First-principles data

We ran HSE06 on r2SCAN geometries on an O atom (neighbours Ga at 1.85 Å (which has 3 O), Zn at 1.95 Å (4 O), Zn at 1.95 Å (3 O); 2.36 Å from the defect) at an O vacancy holding one H (charge 0; as H on metal; the missing O was bonded to 1 Ga and 3 Zn; nearest metals Ga at 1.7 Å, Zn at 2.0 Å, Zn at 2.0 Å, Zn at 2.2 Å and Zn at 3.1 Å) in amorphous Ga-Zn oxide (Ga:Zn = 1:5) (remark: a learned potential made the glass; this form is never the stable one in HSE06) and found that its s-channel spin population in the atom's projector augmented-wave sphere is 0.004 electrons and its p-orbital spin population in the atom's PAW sphere is 0.043 electrons. We ran r2SCAN+rVV10 on the reaction H* + H* → H2(g) (recombinative desorption) at two neighbouring atoms of a step's edge (Si-H and Si-H) on H-terminated Si(001)-(2×1) stepped surface whose SB step edges are not rebonded (4.73 nm² cell) and found that its transition-state interatomic distance of the H–H bond made in the reaction is 0.82 Å, its TS bond length of the shorter of the two Si–H bonds that are cleaved is 2.19 Å, its transition-state interatomic distance of the Si–H bond broken in the reaction, larger of two values is 2.20 Å and its lower bound on the imaginary vibrational wavenumber of the transition state is 497 1/cm. When a free-standing (111) slab of polar orthorhombic (Pca21) HfO2 with 2 cation layers (polar axis c, with 1 × (F⁻ added on the positive face and O replaced by F on the negative face) per 45 Å² cell) is calculated with r2SCAN+rVV10 (remark: not checked against measurements), the average bond length of 4-fold coordinated O at the positive polar surface is 2.17 Å and the average Bader charge on O atoms bonded to 4 cations at the positively polarized surface is -1.34 e. When gaseous BHFCl⁻ (doublet, anion of: chlorofluoroborane) is calculated with ωB97X-D3(BJ) (remark: the ion is at best metastable), the internuclear separation R(B–H) is 1.216 Å, the internuclear separation R(B–F) is 1.398 Å, the internuclear separation R(B–Cl) is 1.910 Å, the θ_Cl-B-F is 110 degrees, the θ_Cl-B-H is 111 degrees and the θ_F-B-H is 115 degrees. When the reaction [C2H3O2]* + Hf(NMe2)4 → NMe2* + [C2H3O2]Hf(NMe2)3* (Hf(NMe2)4 = tetrakis(dimethylamido)hafnium) at a full inhibitor layer of acetic acid (bound by AcOH + OH* → C2H3O2* + H2O; 4.1 per nm²) on a-MoO3 surface (4.1 OH nm⁻²) representing the native oxide of molybdenum (1.46 nm² cell) is calculated with optB88-vdW//r2SCAN+rVV10 (remark: not checked against measurements; a structure isn't fully relaxed; one patch of a glass that a learned potential made; the reference layer relaxed to a lower form), the reaction energy from the separated reactants to the adsorbed products is -1.36 eV. When gaseous YCp3(OMe2) is calculated with PBE0-D3(BJ), the r_min(Y–C), centre to ligand is 2.678 Å, the max. Y-C bond length (central atom to ligand) is 2.746 Å, the distance from the central Y to the ligand O atom is 2.550 Å, the partial charge on the central Y from IAO population analysis is 1.22 e and the Bader charge of the central Y atom is 1.98 e. We ran DFT (r2SCAN) on tetragonal ZrNiP2 in P4/nmm (r2SCAN structure) and found that its ballistic conductance per unit area across the (001) plane is 0.201 ×10¹⁵ S/m², its ballistic conductance per unit area across the (100) plane is 0.453 ×10¹⁵ S/m², its ballistic conductance per unit area across the (110) plane is 0.424 ×10¹⁵ S/m², its ballistic conductance per unit area across the (101) plane is 0.427 ×10¹⁵ S/m² and its ballistic conductance per unit area across the (111) plane is 0.412 ×10¹⁵ S/m². We ran DFT (r2SCAN) on a Ga atom (bonded to 4 O; 2.75 Å from the defect) at an O vacancy holding two H (charge +2; as one H on metal and a hydroxyl; the missing O was bonded to 3 Ga; nearest metals Ga at 1.8 Å, Ga at 1.8 Å, Ga at 2.6 Å, Ga at 3.1 Å and Ga at 3.5 Å) in amorphous Ga2O3 (remark: such values missed their lab check; a learned potential made the glass) and found that its ⁷¹Ga quadrupolar coupling constant C_Q is -32.4 MHz and its EFG asymmetry parameter η is 0.74.